formula & case & functional & remark & quadrupole coupling C_Q of ¹⁷O [MHz] \\
\hline
amorphous In-Ga-Zn oxide (In:Ga:Zn = 2:1:1) & O atom (bonded to 2 In, 1 Ga and 1 Zn; 2.88 Å from the defect) at interstitial H (charge -1; as H on metal; nearest metals In at 1.8 Å, Ga at 2.6 Å, Zn at 2.7 Å, Zn at 2.7 Å and In at 2.7 Å) & LAK on r2SCAN geometries & such values missed their lab check; a learned potential made the glass; usually not the lowest form at this charge; includes a lasting rearrangement of the glass; the sign means little, as η is near 1 & 2.75 \\